DFT results

wurtzite AlN, oxygen–oxygen complex (ON–ON), charge -2, C1 symmetry, atom: the defect's O with the shorter distance to its nearest Al, with 3 Al as neighbours by DFT-r2SCAN -> on-site force constant along the stiffest axis (all other atoms fixed) 37.0 eV/Å², on-site force constant along the intermediate principal axis (all other atoms fixed) 21.3 eV/Å², minimum principal value of the onsite force-constant tensor Φ_ii (all other atoms clamped) 4.51 eV/Å²